Simulation summary

Compound & Symmetry & Case & Theory & Remark & Result \\
\hline
famatinite-type InGa3P4 & I-42m & interstitial H & r2SCAN, against HSE06's band edges & - & defect donor level below the conduction band edge 0.97 eV; acceptor charge transition level referenced to the VBM 1.25 eV; depth of the defect's deepest level from the nearer band edge 0.97 eV; defect formation energy of interstitial hydrogen in the +1 charge state for E$_{F}$ at the top of the valence band 1.08 eV \\
(As$_{4}$S$_{5}$)(S$_{8}$)$_{3}$ & #1 & substitutional phosphorus impurity at the sulfur site (P$_{S}$) & r2SCAN+rVV10, against HSE06's band edges & - & defect donor level below the conduction band edge 2.79 eV; acceptor charge transition level referenced to the VBM 1.97 eV; depth of the defect's deepest level from the nearer band edge 1.16 eV; photon energy ħω_max at the maximum of the defect emission band 1.72 eV; classical barrier for nonradiative carrier capture 2.94 eV \\
CuGe$_{2}$BP$_{4}$ & #82 & hydrogen at an interstitial site (H$_{i}$) & r2SCAN+rVV10, against HSE06's band edges & - & defect donor level below the conduction band edge 0.26 eV; acceptor charge transition level referenced to the VBM 0.51 eV; depth of the defect's deepest level from the nearer band edge 0.26 eV; defect formation energy of interstitial hydrogen in the +1 charge state for E$_{F}$ at the top of the valence band 1.56 eV \\
Al$_{4}$Sb$_{2}$Te$_{3}$ & #44 & hydrogen at an interstitial site (H$_{i}$) & r2SCAN+rVV10, against HSE06's band edges & - & defect donor level below the conduction band edge 0.92 eV; acceptor charge transition level referenced to the VBM 0.65 eV; depth of the defect's deepest level from the nearer band edge 0.65 eV; defect formation energy of interstitial hydrogen in the +1 charge state for E$_{F}$ at the top of the valence band 0.73 eV \\
CsZnIn$_{2}$As$_{3}$ & #131 & hydrogen at an interstitial site (H$_{i}$) & a hydrogen-like model (on r2SCAN+rVV10's band mass) & a hydrogen-like estimate & defect donor level below the conduction band edge 0.00 eV; depth of the defect's deepest level from the nearer band edge 0.00 eV \\
trirutile Al$_{2}$TeO$_{6}$ & - & fluorine at an interstitial site (F$_{i}$) & r2SCAN, against HSE06's band edges & - & defect donor level below the conduction band edge 2.09 eV; depth of the defect's deepest level from the nearer band edge 2.09 eV \\
rhombohedral BiAlO$_{3}$ & #161 & chlorine at an interstitial site (Cl$_{i}$) & r2SCAN, against HSE06's band edges & - & defect donor level below the conduction band edge 2.14 eV; acceptor charge transition level referenced to the VBM 2.08 eV; depth of the defect's deepest level from the nearer band edge 2.06 eV \\
InAlS$_{3}$ & #169 & substitutional zinc impurity at the indium site (Zn$_{In}$) & r2SCAN, against HSE06's band edges & - & defect donor level below the conduction band edge 2.57 eV \\
K$_{3}$BiTe$_{3}$ & #198 & hydrogen at an interstitial site (H$_{i}$) & r2SCAN+rVV10, against HSE06's band edges & - & defect donor level below the conduction band edge 0.97 eV; acceptor charge transition level referenced to the VBM 1.40 eV; depth of the defect's deepest level from the nearer band edge 0.97 eV \\
γ-InSe & R3m & interstitial Li & a hydrogen-like model (on r2SCAN+rVV10's band mass) & a hydrogen-like estimate & defect donor level below the conduction band edge 0.02 eV; depth of the defect's deepest level from the nearer band edge 0.02 eV \\
Cu$_{3}$Hg$_{2}$Al$_{3}$Te$_{8}$ & #81 & hydrogen at an interstitial site (H$_{i}$) & r2SCAN, against HSE06's band edges & - & defect donor level below the conduction band edge 0.81 eV; acceptor charge transition level referenced to the VBM 0.59 eV; depth of the defect's deepest level from the nearer band edge 0.59 eV; defect formation energy of interstitial hydrogen in the +1 charge state for E$_{F}$ at the top of the valence band 1.22 eV \\
Ba$_{2}$AlNbO$_{6}$ & #186 & fluorine at an interstitial site (F$_{i}$) & r2SCAN, against HSE06's band edges & - & defect donor level below the conduction band edge 2.08 eV; acceptor charge transition level referenced to the VBM 2.21 eV; depth of the defect's deepest level from the nearer band edge 2.08 eV \\